pyrochlore-type scandium disilicate, pressurized to 2 GPa by rigid-ion Morse (force field) (remark: without LO-TO splitting) → highest phonon wavenumber at q = 0 (without LO–TO splitting) 944 cm^-1
Na4Zn [I4/mmm] by DFT (PBEsol) (remark: without LO-TO splitting) → highest phonon wavenumber at q = 0 (without LO–TO splitting) 141 cm^-1
CuAl [Pmmm], at the lattice parameters of PtAl by PET-OMAD-S (machine-learned potential) (remark: doubtful: this method may have relaxed the cell to another structure than the given one; without LO-TO splitting) → highest phonon wavenumber at q = 0 (without LO–TO splitting) 192 cm^-1
In3AlAs2Sb2 [Pmm2], under uniaxial strain of +3% in the [010] direction by r2SCAN meta-GGA (remark: without LO-TO splitting) → highest phonon wavenumber at q = 0 (without LO–TO splitting) 316 cm^-1